{"compound": "Np4As3P", "space_group": "Im-3m", "method": "DFT-r2SCAN", "remark": "doubtful: the cell and its end members may not have kept one structure", "energy relative to the composition-weighted average of NpAs and NpP in their Pm-3m forms [meV per atom]": 9.045}